First-principles data

## columbium carbide (Fm$\bar{3}$m), F bound to the C vacancy, F coordinated by 6 Nb and 12 C
DFT-r2SCAN results
q$_{Bader}$(F): -0.91 e
QTAIM atomic basin volume of F: 10.2 Å³

## fluorinated m-HfO$_2$($\bar{1}$11) at a coverage of 18.3 F atoms nm⁻², surface F atom (bonded to Hf; 0.5 Å below the adsorbate-free surface's top heavy atom) beside intact adsorbed EtCOOH, adsorbed at an areal density of 0.76/nm²
r2SCAN on r2SCAN+rVV10 geometries results
remark: the surface is metastable, as it has a lower form; a bond of the surface opens
Bader charge on F in the ground state: -0.68 e
Bader charge on F in the core-hole state, including the charge of the hole: 0.04 e

## bare Cu(100), F atom (bonded to 2 Cu of the surface; F-surface Cu 2.01 Å) of reacted SF6 (split into F3S (with no bond to the surface) and 3 × F (on Cu)), coverage 0.99 per nm²
r2SCAN on r2SCAN+rVV10 geometries results
remark: other products may be lower
Bader charge on F in the ground state: -0.73 e
Bader charge on F in the core-hole state, including the charge of the hole: -0.07 e
adsorbate's uptake of Bader electrons in response to core ionisation (overstates the charge transfer): 0.38